Crystal & Case & Functional & Remark & Initial-state chemical shift of the In 1s binding energy from its mean in the defect-free film [eV] & Initial-state contribution to the In 1s binding energy shift, referenced to the same atom with no defect present [eV] \\
\hline
a-InGaZnO4 (cooling rate 3 K/ps) & In atom (with a share of the trapped electrons; neighbours O at 2.13, 2.14, 2.16, 2.32 and 2.38 Å; nearest metal In at 2.95 Å; 2.51 Å from the defect) at interstitial H (charge -1; as a hydroxyl; nearest metals In at 2.5 Å, Zn at 2.6 Å, In at 2.6 Å, Ga at 2.8 Å and Zn at 2.8 Å) & r2SCAN & not checked against measurements; a learned potential made the glass; it may ionize in a larger cell; metals trap two of the electrons, and in HSE06 such forms are almost never as stable as charge +1; without the cell's charged background, about 0.2 eV higher per unit of positive charge; with the core hole its sign may differ & 0.31 & 0.58 \\